When Se at the P position (SeP) in Cs₂PSTi in P2/m (1 of 5 replaced) is calculated with PBEsol, the average DOS within approximately ±0.4 eV of the Fermi level is 0.718 states/eV per atom, the spin polarization near the Fermi level is 47.60 %, the total spin magnetic moment of the cell is 7.407 μ_B and the largest atomic spin magnetic moment is 1.478 μ_B.

We ran PBE on O at the C position (OC) in CN₂Nb₃ in P6̄m2 (1 of 4 replaced) and found that its average DOS within approximately ±0.4 eV of the Fermi level is 0.277 states/eV per atom.

When Ge at the Al position (GeAl) (next to 6 Al and 6 Ta) in Al₅Ta₃ in P4/mmm (1 of 20 replaced) is calculated with PBE, the average DOS within approximately ±0.4 eV of the Fermi level is 0.467 states/eV per atom.

We ran BLYP on a neutral Sr monovacancy (VSr) (12-fold site) in Ba₃BiGaO₂Sr₃ in P4̄m2 (30 atoms per supercell) and found that its average DOS within approximately ±0.4 eV of the Fermi level is 0.336 states/eV per atom.

We ran PBE on a 2D sheet of Ge₃S₂Se₃Te and found that its average DOS within approximately ±0.4 eV of the Fermi level is 0.271 states/eV per atom.

When Si at the Al position (SiAl) (site 2 of 4) in AlIr in P3m1 (biaxial ε∥ = -3% on (0001), doping level 1/16) is calculated with PBEsol, the average DOS within approximately ±0.4 eV of the Fermi level is 0.551 states/eV per atom.

When a neutral Ge monovacancy (VGe) (next to 4 Ge) in Ge₃Sn in P3m1 (36 atoms per supercell) is calculated with PBEsol, the average DOS within approximately ±0.4 eV of the Fermi level is 0.196 states/eV per atom.

We ran PBE+D3(BJ) on a neutral S monovacancy (VS) (site 2 of 4) in Mo₃ReS₈ in Pmm2 (24 atoms per supercell) and found that its average DOS within approximately ±0.4 eV of the Fermi level is 0.193 states/eV per atom.

When Sb at the Si position (SbSi) in C₂SiW in P6₃mc (1 of 8 replaced) is calculated with PBEsol, the average DOS within approximately ±0.4 eV of the Fermi level is 0.383 states/eV per atom.

When antiperovskite Fe₃NPd is calculated with PBE, the average DOS within approximately ±0.4 eV of the Fermi level is 0.906 states/eV per atom, the spin polarization near the Fermi level is -53.45 % and the largest atomic spin magnetic moment is 2.515 μ_B.

We ran WC on Hf₃N₄Ti in Pm3̄m and found that its average DOS within approximately ±0.4 eV of the Fermi level is 0.357 states/eV per atom.

When a neutral W monovacancy (VW) in NbSe₄W in P6̄m2 (24 atoms per supercell) is calculated with GFN1-xTB (tight binding) (remark: doubtful: it relaxed to a cell whose proportions differ from the given one's by over 8%), the average DOS within approximately ±0.4 eV of the Fermi level is 0.899 states/eV per atom.

When Bi at the Pt position (BiPt) in NbPt₂Se₆ in P3̄m1 (doped with 25% bismuth) is calculated with LDA, the average DOS within approximately ±0.4 eV of the Fermi level is 0.450 states/eV per atom.

We ran r²SCAN on rhenium trioxide (ReO₃) in P6₃22 (with +1.5% equibiaxial strain applied parallel to (0001)) (remark: doubtful: the average over energy may be far from the value at the Fermi level itself, and can even change the other way) and found that its average DOS within approximately ±0.4 eV of the Fermi level is 0.255 states/eV per atom.

When Cr substituting for W in WMoGe2Si2 in P4mm (1 in 4) is calculated with optB86b-vdW, the average DOS within approximately ±0.4 eV of the Fermi level is 0.203 states/eV per atom.

We ran PBE+D3(BJ) on CoNbTe₂ in P2₁/c and found that its average DOS within approximately ±0.4 eV of the Fermi level is 0.823 states/eV per atom.

We ran r2SCAN+rVV10 on a neutral Te interstitial in HfPtSe2Te2 in P3m1 (24-atom cell) and found that its average DOS within approximately ±0.4 eV of the Fermi level is 0.311 states/eV per atom.

When a neutral N monovacancy (VN) (site 3 of 3) in N₃TaTi₂ in P3̄m1 (48 atoms per supercell) is calculated with PBEsol, the average DOS within approximately ±0.4 eV of the Fermi level is 0.416 states/eV per atom.

When a substitutional Te impurity (TeSb) in rhombohedral antimony in R3̄m (1 of 32 replaced) is calculated with LDA (remark: doubtful), the average DOS within approximately ±0.4 eV of the Fermi level is 0.283 states/eV per atom.

We ran LDA on GeSi₃Ti₂ in C222 and found that its average DOS within approximately ±0.4 eV of the Fermi level is 0.374 states/eV per atom.

We ran WC on Cl substituting for S (site 1 of 3) in a sheet of NbMoS3Se (16.7% Cl) (remark: doubtful: the average over energy may be far from the value at the Fermi level itself, and can even change the other way) and found that its average DOS within approximately ±0.4 eV of the Fermi level is 0.302 states/eV per atom.

We ran PBE on C substituting for N (site 5 of 6) in Mo7CrN8 in Cm (1 in 16) and found that its average DOS within approximately ±0.4 eV of the Fermi level is 0.447 states/eV per atom.

We ran PBE on the neutral H interstitial (Hᵢ) in C₂NbTa in R3̄m (28 atoms per supercell) and found that its average DOS within approximately ±0.4 eV of the Fermi level is 0.313 states/eV per atom.

We ran PBEsol on neutral antisite Sn on the Se sublattice (SnSe) in S₃SeSnTi in Ima2 (24 atoms per supercell) and found that its average DOS within approximately ±0.4 eV of the Fermi level is 0.325 states/eV per atom.

We ran r2SCAN+SOC on a neutral Na vacancy in NaTh3 in Pm-3m (32-atom cell) and found that its average DOS within approximately ±0.4 eV of the Fermi level is 1.334 states/eV per atom.

We ran r²SCAN on CoNiPt₂Si₄ in Pm and found that its average DOS within approximately ±0.4 eV of the Fermi level is 0.278 states/eV per atom.

We ran GFN1-xTB (tight binding) on C₂Ge₂Si in Cm and found that its average DOS within approximately ±0.4 eV of the Fermi level is 0.173 states/eV per atom.

We ran PBE on the neutral C interstitial (Cᵢ) in HfMoN₂ in P6̄m2 (36 atoms per supercell) and found that its average DOS within approximately ±0.4 eV of the Fermi level is 0.296 states/eV per atom.

When a neutral Ba monovacancy (VBa) in Ba₂CaO₆Os in Fm3̄m (30 atoms per supercell) is calculated with LDA (remark: doubtful), the average DOS within approximately ±0.4 eV of the Fermi level is 0.460 states/eV per atom.

We ran WC on Ge₃Pd₄Si in Pm and found that its average DOS within approximately ±0.4 eV of the Fermi level is 0.279 states/eV per atom and its mixing enthalpy with respect to Pnma PdGe and Pnma PdSi is 3.538 meV/atom.

We ran PBE on a neutral Pd monovacancy (VPd) in Pd₂Rh in P3̄m1 (27 atoms per supercell) and found that its average DOS within approximately ±0.4 eV of the Fermi level is 1.742 states/eV per atom.

We ran PBEsol on Au substituting for Pt in PtHgIn in P42/mmc (12.5% Au) (remark: doubtful: the k-mesh, or the interpolation on it, may be too coarse) and found that its average DOS within approximately ±0.4 eV of the Fermi level is 0.395 states/eV per atom.